DFT results

| Formula | Symmetry | System | Functional | Remark | Result |
|---|---|---|---|---|---|
| tetragonal BaTiO3 | P4mm | interstitial F | DD-RSH-CAM | the perfect host is probably unstable at 0 K; a lower state may be missing; the guest may have taken a host atom's site; this method missed its lab check | (2+/+) CTL above the VBM 1.29 eV; (2+/+) CTL below the CBM 3.06 eV |
| isolated Ta atom on substrate-free 1T-TiS$_{2}$ single layer with a cross-layer S vacancy pair on nearest-neighbour top and bottom sites | - | - | r²SCAN+rVV10 | this method missed its lab check; includes a lasting relaxation of the sheet; the empty opening is metastable | relative energy of the permeation transition state (reference: isolated atom) -5.19 eV; ΔE$_{TS}$ for passing through the sheet (ref. bulk Ta) 3.12 eV; transition-state energy of through-layer migration, adatom on the pristine layer as reference 1.32 eV |
| reaction Ru(acac)2(CO)* → Ru(acac)(CO)* + acac* on Ru(10-11) | - | acac: acetylacetonate | r²SCAN+rVV10//rev-vdW-DF2 | the same calculation in rev-vdW-DF2 missed its lab check; the barrier may be too low, as DFT didn't follow the whole path | forward activation barrier from the adsorbed reactant 0.63 eV |
| CHCHCHCCHC adsorbed on Rh(111) | - | - | rev-vdW-DF2 | - | Bader net charge Q$_{ads}$ -0.71 e; ΔΦ$_{ads}$ at an area of 1.01 nm² per adsorbate -0.84 eV; harmonic ν$_{max}$ of the adsorbate 3041 cm-1 |
| beta-Si$_{3}$N$_{4}$ | - | point defect Mg$_\text{Si}$, charge 0, Cs symmetry, local vibrational mode: the 6th highest of 6, mostly of atoms other than the defect's Mg, in a phonon gap | DFT (r2SCAN) | may lie within the host's longitudinal optical band | mode kinetic energy fraction on N at 1.98 Å from the defect's Mg 0.67; squared amplitude of the normalized mass-weighted eigenvector on a nearby Si atom (larger value of 2 such atoms) 0.10; mode kinetic energy fraction on the smaller contributor of 2 nearby Si atoms 0.08; kinetic energy distribution (KED) fraction for the Mg atom in the defect 0.06 |
| bare amorphous InGaZnO4 | - | intact adsorbed SiH2I2, coverage 0.86 per nm² | r²SCAN on r²SCAN+rVV10 geometries | one small patch, and a learned potential made the glass; at best metastable, as a reacted form is lower | adsorbate-induced vacuum level shift relative to the adsorbate-free surface -0.24 eV |
| reaction SiCl* + H* → HCl* + Si* on Co/Si-terminated CoSi(100) precovered with 16.2 Si per nm² | - | 1.17 nm² cell | harmonic transition-state theory on optB88-vdW//rev-vdW-DF2 | the same calculation in rev-vdW-DF2 missed its lab check on clean surfaces' barriers; the surface itself rearranges; the layer rearranges into a lower form than its reference; an adsorbed state may be short-lived; the barrier may be far too high, as the path may not begin at the reactant's lowest pose; the layer is metastable | log10 of the forward rate coefficient in s⁻¹ per surface site at 200 °C, for unit coverages of the reactants -14.3; log10 of the forward rate coefficient in s⁻¹ per surface site at 300 °C, for unit coverages of the reactants -9.5; log10 of the forward rate coefficient in s⁻¹ per surface site at 400 °C, for unit coverages of the reactants -6.1 |
| N$_{2}$H$_{4}$* dissociation to NH$_{2}$NH* + H* on (CH$_{3}$)$_{3}$CN/Mo(110) with 1.7 (CH$_{3}$)$_{3}$CN species/nm² | - | 1.75 nm² cell | rev-vdW-DF2 | this method missed its lab check on clean surfaces' barriers; any barrier to entering the layer is left out | transition-state energy referenced to the vapor-phase reactant -1.12 eV |
| antipolar orthorhombic (Pbca) HfO2 with Mg on 9.38% of the cation sites and compensating vacancies on 4.69% of the O sites | - | stress-free, one quasi-random Hf29Mg3O61 cell | r²SCAN+rVV10 | not checked against measurements | total energy difference with respect to the polar Pca2_1 polymorph -12.2 meV per formula unit |
| reaction Y(OH)$_{3}$⁺(g) → Y(OH)$_{2}$⁺(g) + OH(g) | - | - | ωB97M-V//ωB97X-D3(BJ) | not checked against measurements | dissociation energy D_0 1.23 eV |
| elementary step SiHOCH$_{3}$* + * → SiOCH$_{3}$* + H* on NbSi$_{2}$(10$\bar{1}$2) with Si termination | - | - | rev-vdW-DF2 | not checked against measurements; the surface itself rearranges | reaction energy at infinite separation of the adsorbed species -0.35 eV |
| Cl_O in amorphous In-Ga-Zn-O (In:Ga:Zn = 1:1:2) | - | at an O site originally bonded to Ga at 1.88 Å, Zn at 2.02 Å, Zn at 2.07 Å, Zn at 2.08 Å | hybrid DFT (HSE06) | a learned potential made the glass; not checked against measurements; one site in one model; may include the glass's own relaxation; in a larger cell the conduction band may take its electrons | (+/-) CTL below the CBM -1.14 eV |
| gas-phase reaction AlEt3 + H2S → AlEt2(SH) + C2H6 | - | - | PBE0-D3(BJ) | not checked against measurements; the barrier from the reactants' complex may be much higher | one-step activation enthalpy at 298 K relative to the separated reactants -9.7 kJ/mol; activation entropy at 298 K and 1 bar for a single step, relative to separated reactants -161 J/(mol K) |
| α-Al$_{2}$O$_{3}$ | R$\bar{3}$c, No. 167 | O$_\text{i}$–O$_\text{i}$ center, charge +2, spin 1, about C1 symmetry, nucleus: O with 3 Al at 1.86 to 2.16 Å and 1 O at 2.07 Å, with the most spin | DD-PBE0 on HSE06 geometries | - | a$_{iso}$(¹⁷O) -30.0 MHz; ¹⁷O axial hyperfine parameter b with A∥ = a + 2b -57.2 MHz; ¹⁷O NQCC -11.3 MHz; atomic spin population (Voronoi partitioning) 0.716 electrons |
| gaseous NHEt | - | name: ethylaminyl radical | ωB97M-V//ωB97X-D3(BJ) | spin-contaminated | cation relaxation energy (E$_{rearranged}$ − E$_{neutral}$ geometry) -4.97 eV |
| Ti at the Σ13 (431)[$\bar{1}$11] STGB in fcc Cu | - | one solute atom per 0.98 nm² | RPBE | only its sign in r2SCAN was checked against measurements | change in Griffith work of interfacial separation per solute atom (Rice-Wang, negative if embrittling), solute kept at the site where cleavage finds it 0.77 eV |
| 1,2,4-triazole adsorbed on Si(100)-(2×1), with one OH and one H on each dimer, and every OH on the same side of the row | - | coverage 0.85 per nm², intact | r²SCAN+rVV10 | - | sum of the net atomic Bader charges over the adsorbate 0.03 e; ΔE$_{vac}$ on adsorption 0.23 eV |
| solid Hf(C5Me5)(C6H13N2)(Me)2 (C6H13N2 has SMILES CCN=C(C)[N-]CC) | - | molecular crystal, space group P212121, 4 formula units per primitive cell | rev-vdW-DF2 | - | average Hf–N bond length 2.239 angstrom; average Hf–C bond length 2.435 angstrom; min. intermol. H-H dist. 2.19 angstrom; smallest intermolecular C–H separation 2.82 angstrom; min. intermol. C-C dist. 3.60 angstrom |
| amorphous InZnO_x (In/Zn = 1/1) | - | Zn atom (bonded to 4 O at 1.97 to 2.02 Å), defect-free, quenched sample 2 | r²SCAN with semicore states | such values missed their lab check; a learned potential made the glass; the sign means little, as η is near 1 | ⁶⁷Zn quadrupolar coupling constant C_Q 21.7 MHz |
| isolated system of one neutral neon atom and one neutral bismuth atom | - | lowest electronic state found, relative to the separate atoms | scalar-relativistic ωB97M-V | not checked against measurements; lacks spin-orbit coupling, which matters here | interatomic potential at 2.6 Å 0.441 eV; interatomic potential at 2.8 Å 0.232 eV; interatomic potential at 3 Å 0.120 eV; interatomic potential at 3.25 Å 0.050 eV; interatomic potential at 3.5 Å 0.019 eV |
| 4H-SiC | - | As$_\text{Si}$–F$_\text{i}$ center, in its lowest form at each charge | DD-r²SCAN | not checked against measurements | lowest principal value of the force dipole tensor at defect charge q = 0 (positive when it dilates the crystal) 14.0 eV; middle principal value of the elastic dipole tensor P$_{ij}$ at q = 0 (positive = expands the crystal) 15.4 eV; largest principal value of the elastic dipole tensor in charge state 0 (positive for lattice expansion) 16.2 eV |
| the aqueous conversion of [Al(C4H4O4)(H2O)5]⁺ (octahedral, singlet, ligand bound by 1 carboxyl O) to [Al(C4H5O4)(OH)(H2O)4]⁺ (octahedral, singlet, ligand bound by 1 carboxyl O, protonated at carboxyl O) | - | balanced by liquid water; ligand, in any protonation state: succinate | r²SCAN-D4/SMD//B3LYP-D4 with no outer waters | not checked against measurements | ΔG° at 25 °C 7.3 kJ/mol |
| C | Fd-3m | Ir on C's site | hybrid DFT (HSE06) | - | nearest-neighbour Ir–C distance, charge state +1 1.82 angstrom; distance of the Ir atom from the lattice site, charge +1 0.02 angstrom; nearest-neighbour Ir–C distance, charge state 0 1.83 angstrom; distance of the Ir atom from the lattice site, charge 0 0.10 angstrom; nearest-neighbour Ir–C distance, charge state -1 1.82 angstrom; distance of the Ir atom from the lattice site, charge -1 0.25 angstrom |
| InP | F$\bar{4}$3m, No. 216 | in shear on (001) along [100], other stresses relaxed | DFT-PBEsol | not checked against measurements | engineering shear strain at peak shear stress 28 % |